First-principles data

We ran r2SCAN+rVV10 on AlCo3Hf3In2Ir3 (space group #44) (remark: doubtful: it includes the strain energy of another functional's geometry) and found that its excess enthalpy over a mechanical mixture of F-43m HfIrCoAl and F-43m HfIrCoIn is 0.646 meV/atom.